We ran r2SCAN+rVV10 on C₄H₆MnN₆O₃ in P2₁/c and found that its calculated least direct gap is 2.99 eV.
We ran HSE06 on Na2MoF6 in P42/mnm and found that its calculated least direct gap is 2.31 eV.
When KPu₂Cl₇ in Cmmm is calculated with HSE06, the calculated least direct gap is 3.53 eV.
When BaSn₂IF₅ in Pmma is calculated with r2SCAN, the calculated least direct gap is 2.94 eV and the calculated band gap with spin-orbit coupling is 2.77 eV.